DFT results

formula  case  functional  remark  energy separation between the Si 2p core level and the Si₀.₇₅Ge₀.₂₅ VBM, after calibration to one experimental XPS peak [eV]
Si₀.₇₅Ge₀.₂₅(001) channel strained to Si with HfO₂/SiO₂ as gate dielectric  mean line of the regular Si atoms inside the amorphous SiO2 on the channel's lower face in a stack  PBEsol ΔSCF on HSE06 geometries  one small model of the interface; the alloy is an ordered stand-in; includes this model's interface dipole  103.44